* H monomer on bare InAs(110): r2SCAN+rVV10 distance to the closest In atom at the transition state for the easiest surface hop 1.81 angstrom, elevation above the unadsorbed surface's outermost atom at the activated state of the easiest hop 0.57 angstrom, Bader charge at the transition state for the most favourable hop -0.27 e, abs(m<sub>s</sub>) of the adatom from Hirshfeld partitioning, saddle point of the lowest-barrier hop 0.08 Bohr magnetons